{"formula": "Mg₃VN₂Se₂", "sg": "P2₁/c", "xc": "r²SCAN+rVV10", "remark": "the magnetic order is undecided", "site magnetic moment (max.) [μ_B]": 0.79, "saturation magnetization [T]": 0.10, "E(lowest non-FM order) − E(FM) [meV per magnetic atom]": 0.0}
{"formula": "intermetallic ScMo", "sg": "P4/nmm", "xc": "DFT (r2SCAN)", "theoretical density [g/cm^3]": 5.99, "crystal binding energy relative to isolated atoms [eV per atom]": 4.81, "D(EF) [per eV per atom]": 0.682}
{"formula": "1T-ZrS2", "sg": "P-3m1", "measured": "band gap = 1.68 eV (1T)", "xc": "hybrid DFT (HSE06)", "calculated electronic band gap [eV]": 1.67}
{"formula": "NbO(SeO₃)F", "sg": "C2/c", "xc": "r²SCAN+rVV10", "ΔEf [eV per atom]": -2.07}
{"formula": "tetragonal germanium dioxide", "measured": "band gap = 4.68 eV (rutile)", "xc": "DFT (r2SCAN)", "calculated min. direct gap [eV]": 2.51}
{"formula": "rhombohedral lanthanum ferrite", "sg": "R3̄c", "measured": "LaFeO3 (Pnma): ordered moment = 4.6 μB (for Fe), saturation magnetisation = 0.008294 T (weak ferromagnetism of canted antiferromagnet)", "xc": "r²SCAN+U", "site magnetic moment (max.) [μ_B]": 3.92, "saturation magnetization [T]": 0.00, "E(lowest non-FM order) − E(FM) [meV per magnetic atom]": -252}
{"formula": "V₄SiO₉", "sg": "Pc", "xc": "r²SCAN+U", "ΔEf [eV per atom]": -2.52}
{"formula": "potassium manganese hydride K₂MnH₄", "sg": "Pnma", "xc": "DFT (r2SCAN)", "site magnetic moment (max.) [μ_B]": 3.37, "saturation magnetization [T]": 0.00, "E(lowest non-FM order) − E(FM) [meV per magnetic atom]": -31}
{"formula": "Be₂InSi₂N₅", "sg": "Pc", "xc": "DFT (r2SCAN)", "ΔEf [eV per atom]": -1.07}
{"formula": "lutetium magnesium tin oxide Lu₂MgSnO₆", "sg": "P2₁/c", "xc": "an optimally tuned hybrid (PBE-based, with a spin-orbit correction)", "excess of the minimum direct energy gap over Eg as predicted by the optimally tuned hybrid [eV]": 0.00}
{"formula": "Sc3NiC4", "sg": "Immm", "case": "(114) surface, no spin", "xc": "DFT (r2SCAN)", "workfunction [eV]": 3.00}
{"formula": "ZnAlSiP₃", "sg": "Cm", "xc": "HSE06, on LAK's cells", "dE_g/d(ln V) (HSE06) [eV]": 0.43, "pressure coefficient of the HSE06 band gap [meV per GPa]": -4.9}
{"formula": "Pd2AuGaO5", "sg": "P21/m", "xc": "r²SCAN+rVV10", "ΔEf [eV per atom]": -0.87}
{"formula": "iron platinum silicide FePtSi₂", "sg": "Pmn2₁", "xc": "DFT (r2SCAN)", "ΔEf [eV per atom]": -0.45}
{"formula": "YZrAsS₅", "sg": "Pna2₁", "xc": "r²SCAN+rVV10", "ΔEf [eV per atom]": -1.45}
{"formula": "CoSiTe₄", "sg": "P2/m", "xc": "r²SCAN+rVV10", "atomic volume [Å3/atom]": 24.5}
{"formula": "ScHfTi₂CoPd₁₁", "sg": "Amm2", "xc": "DFT (r2SCAN)", "remark": "the magnetic order is undecided", "magnetic moment per atom [μ_B/atom]": 0.09}
{"formula": "copper zinc oxide Cu₂ZnO₂", "sg": "Ibam", "xc": "DFT (r2SCAN)", "ΔEf [eV per atom]": -0.81}
{"formula": "K₆OSe₂", "sg": "Cmce", "xc": "DFT (r2SCAN)", "atomic volume [Å3/atom]": 31.2}
{"formula": "intermetallic MnFe₂CoPt₄", "sg": "P4/mmm", "xc": "DFT (r2SCAN)", "ΔEf [eV per atom]": -0.39}
{"formula": "Cs3Ca7Cl2F15", "sg": "Cmmm", "xc": "DFT (r2SCAN)", "atomic volume [Å3/atom]": 17.8}
{"formula": "(112) LaMnSiB₃ surface", "sg": "I4/mmm", "xc": "DFT (r2SCAN)", "workfunction [eV]": 3.48}
{"formula": "Rh(CO2)(CO3)", "sg": "P-1", "xc": "r²SCAN+rVV10", "magnetic moment per atom [μ_B/atom]": 0.00}
{"formula": "Ni2Sc2Te5", "sg": "C2/m", "xc": "r²SCAN+rVV10", "ΔEf [eV per atom]": -0.84}
{"formula": "yttrium iridium selenide Y₂IrSe₅", "sg": "C2/m", "xc": "r²SCAN+rVV10", "ΔEf [eV per atom]": -1.42}
{"formula": "Sc₃AsO₆", "sg": "Pbca", "xc": "r²SCAN+rVV10", "calculated min. direct gap [eV]": 2.69}
{"formula": "radium bismuth aluminum oxide Ra₂BiAlO₆", "sg": "Fm3̄m", "xc": "hybrid DFT (HSE06)", "calculated electronic band gap [eV]": 0.74}
{"formula": "cobalt hafnium oxide CoHfO₃", "sg": "Pnma", "xc": "r²SCAN+U", "modulus of elasticity in shear [GPa]": 71, "elastic modulus (E) [GPa]": 189}
{"formula": "CuMn₂Cr₂VS₈", "sg": "Imm2", "xc": "DFT (r2SCAN)", "ΔEf [eV per atom]": -0.95}
{"formula": "nickel zirconium oxide Ni₂ZrO₄", "sg": "P4̄m2", "xc": "r²SCAN+U", "site magnetic moment (max.) [μ_B]": 1.65, "saturation magnetization [T]": 0.00, "E(lowest non-FM order) − E(FM) [meV per magnetic atom]": -109}
{"formula": "Sn₃GeS₄", "sg": "R3", "xc": "r²SCAN+rVV10", "compression modulus [GPa]": 27}
{"formula": "GeTaS₄", "sg": "P2₁/m", "xc": "r²SCAN+rVV10", "atomic volume [Å3/atom]": 19.9}